Simulation summary

| Formula | Symmetry | Theory | Result |
|---|---|---|---|
| C9H6Br3F6N3O4S2 | P-1, no. 2 | r²SCAN+rVV10 | ⟨q_Bader⟩(F) -0.67 e |
| Y3Ag4Zn4 | Immm, no. 71 | DFT (r2SCAN) | ⟨q_Bader⟩(Y) 1.68 e; ⟨q_Bader⟩(Ag) -0.79 e; ⟨q_Bader⟩(Zn) -0.47 e |
| RhPdAl2 | P4/mmm, no. 123 | DFT (r2SCAN) | ⟨q_Bader⟩(Rh) -2.26 e; ⟨q_Bader⟩(Pd) -1.66 e; ⟨q_Bader⟩(Al) 1.96 e |
| BaBAsS4 | Pnma | r²SCAN+rVV10 | ⟨q_Bader⟩(Ba) 1.54 e; ⟨q_Bader⟩(B) 1.80 e; ⟨q_Bader⟩(As) 0.89 e; ⟨q_Bader⟩(S) -1.06 e |
| ZrTe4Cl6 | P-1, no. 2 | r²SCAN+rVV10 | ⟨q_Bader⟩(Zr) 2.45 e; ⟨q_Bader⟩(Te) 0.38 e; ⟨q_Bader⟩(Cl) -0.66 e |
| La2SbTe | Pmmn, no. 59 | r²SCAN+rVV10 | ⟨q_Bader⟩(La) 1.55 e; ⟨q_Bader⟩(Sb) -1.70 e; ⟨q_Bader⟩(Te) -1.40 e |
| K4CaPu3O12 | Im-3m, no. 229 | r²SCAN+U | ⟨q_Bader⟩(K) 0.86 e; ⟨q_Bader⟩(Ca) 1.63 e; ⟨q_Bader⟩(Pu) 2.69 e; ⟨q_Bader⟩(O) -1.09 e |
| SrAgScSe3 | Pnma, no. 62 | DFT (r2SCAN) | ⟨q_Bader⟩(Ag) 0.13 e; ⟨q_Bader⟩(Sr) 1.53 e; ⟨q_Bader⟩(Sc) 1.81 e; ⟨q_Bader⟩(Se) -1.16 e |
| Rb2Y2Se3S | P3m1, no. 156 | r²SCAN+rVV10 | ⟨q_Bader⟩(Rb) 0.79 e; ⟨q_Bader⟩(Y) 1.99 e; ⟨q_Bader⟩(Se) -1.38 e; ⟨q_Bader⟩(S) -1.43 e |
| Ca3MgO4 | Pmmm | DFT (r2SCAN) | ⟨q_Bader⟩(Ca) 1.51 e; ⟨q_Bader⟩(Mg) 1.74 e; ⟨q_Bader⟩(O) -1.57 e |
| FrLiS | P4/nmm, no. 129 | r²SCAN+rVV10 | ⟨q_Bader⟩(Fr) 0.73 e; ⟨q_Bader⟩(Li) 0.88 e; ⟨q_Bader⟩(S) -1.61 e |
| NaTlBaCl6 | P312, no. 149 | r²SCAN+rVV10 | ⟨q_Bader⟩(Na) 0.88 e; ⟨q_Bader⟩(Tl) 1.43 e; ⟨q_Bader⟩(Ba) 1.65 e; ⟨q_Bader⟩(Cl) -0.66 e |
| CsReOF6 | P21/c, no. 14 | DFT (r2SCAN) | ⟨q_Bader⟩(Cs) 0.97 e; ⟨q_Bader⟩(Re) 3.39 e; ⟨q_Bader⟩(O) -0.67 e; ⟨q_Bader⟩(F) -0.62 e |
| MnAgZn | P4/nmm, no. 129 | DFT (r2SCAN) | ⟨q_Bader⟩(Mn) 0.22 e; ⟨q_Bader⟩(Ag) -0.13 e; ⟨q_Bader⟩(Zn) -0.09 e |
| Ti3Zn2 | I4/mmm, no. 139 | DFT (r2SCAN) | ⟨q_Bader⟩(Ti) 0.77 e; ⟨q_Bader⟩(Zn) -1.03 e |
| BaTm2CoO5 | Pnma | r²SCAN+U | ⟨q_Bader⟩(Ba) 1.53 e; ⟨q_Bader⟩(Tm) 2.16 e; ⟨q_Bader⟩(Co) 1.26 e; ⟨q_Bader⟩(O) -1.42 e |